{"compound": "K2YBiS4", "space_group": "P2/m", "system": "+2.25% strain applied along the [100] axis", "method": "HSE", "remark": "without LO-TO splitting", "top optical phonon [cm-1]": 266}
{"compound": "CsVOBrCl3", "space_group": "P1", "system": "(100) in-plane biaxial strain of -2%", "method": "r²SCAN", "remark": "without LO-TO splitting", "top optical phonon [cm-1]": 1063}
{"compound": "LaAuGa2", "space_group": "R-3m", "method": "HSE12s", "remark": "without LO-TO splitting", "top optical phonon [cm-1]": 179}
{"compound": "FrAu3S2", "space_group": "P-3m1", "system": "cell parameters taken from FrAg3S2", "method": "r²SCAN", "remark": "without LO-TO splitting", "top optical phonon [cm-1]": 340}